| Crystal | Space group | Theory | Result |
|---|---|---|---|
| GdHSe | P-6m2 | HSE06 | calculated least direct gap 2.88 eV |
| C$_{14}$H$_{14}$N$_{2}$ | P-1 | r2SCAN+rVV10 | energy above hull 193 meV/atom; cohesive energy 5.00 eV/atom; density 1.28 g/cm³ |
| Rb$_{2}$ZnSbH | P2$_{1}$/m | r2SCAN+rVV10 | electrons per atom (filled shells, Sb 5p) 4.7; band centre from the valence band top (filled shells, Sb 5p) -0.83 eV; electrons per atom (filled shells, H 1s) 1.6; band centre from the valence band top (filled shells, H 1s) -3.54 eV |
| Y$_{4}$Pd$_{3}$Pt | Pm | r2SCAN | calculated band gap 0.0 eV |